First-principles data

trigonal Mg2Pd3Sb (No. 164) / PBEsol / lowest optical-branch frequency at the BZ center (negative for an imaginary mode) 44.70 cm⁻¹
cubic ZrCu2Ga (No. 225) / SevenNet-0 (machine-learned potential) / lowest optical-branch frequency at the BZ center (negative for an imaginary mode) 104.2 cm⁻¹
rhombohedral Au8AgZn6 (No. 148) / PBEsol / lowest optical-branch frequency at the BZ center (negative for an imaginary mode) 33.14 cm⁻¹
rhombohedral Ba3SrPt3 (No. 148) / PBEsol / lowest optical-branch frequency at the BZ center (negative for an imaginary mode) 42.09 cm⁻¹